| crystal | space group | functional | result |
|---|---|---|---|
| YbPdTl | P-62m | r2SCAN meta-GGA | permittivity at 633 nm (ε1) -12; permittivity at 633 nm (ε2) 16 |
| tetragonal La2NiIr3Al4 | P-4m2 | r2SCAN meta-GGA | quadrupole coupling size (Ni) 1.20 MHz; highest NQR line (Ni) 0.601 MHz |